1. In-Ga-Zn oxide (amorphous, 1:3:6 metal atomic ratio), Zn atom (bonded to 4 O; 3.46 Å from the defect) at an O vacancy (charge 0; the missing O was bonded to 1 In, 1 Ga and 2 Zn; nearest metals In at 1.6 Å, Ga at 1.9 Å, Zn at 2.1 Å, Zn at 2.1 Å and Zn at 3.5 Å): r²SCAN (remark: such values missed their lab check; a learned potential made the glass) zinc-67 quadrupolar coupling C_Q 18.6 MHz, asymmetry parameter of the nuclear quadrupole interaction 0.79
2. amorphous gallium zinc oxide with an atomic Ga:Zn ratio of 1:2, Zn atom (neighbours O at 1.93, 1.96 and 2.03 Å; H at 1.60 Å; nearest metal Zn at 2.91 Å; 1.6 Å from the defect) at an O vacancy holding two H (charge 0; as two H on metals; the missing O was bonded to 4 Zn; nearest metals Zn at 1.6 Å, Zn at 1.8 Å, Zn at 2.3 Å, Zn at 2.6 Å and Zn at 3.4 Å): r²SCAN (remark: such values missed their lab check; a learned potential made the glass) zinc-67 quadrupolar coupling C_Q 27.5 MHz, asymmetry parameter of the nuclear quadrupole interaction 0.16
3. amorphous gallium zinc oxide with an atomic Ga:Zn ratio of 1:5, Zn atom (bonded to 4 O at 1.84 to 2.09 Å), defect-free, quenched sample 5: r²SCAN with semicore states (remark: such values missed their lab check; a learned potential made the glass) zinc-67 quadrupolar coupling C_Q -28.9 MHz
4. amorphous indium zinc oxide with an atomic In:Zn ratio of 1:3, Zn atom (bonded to 4 O; 3.50 Å from the defect) at an O vacancy holding one H (charge +1; as H on metal; the missing O was bonded to 4 Zn; nearest metals Zn at 1.9 Å, Zn at 2.0 Å, Zn at 2.0 Å, Zn at 3.0 Å and Zn at 3.5 Å): LAK on r²SCAN geometries (remark: such values missed their lab check; a learned potential made the glass) zinc-67 quadrupolar coupling C_Q -14.1 MHz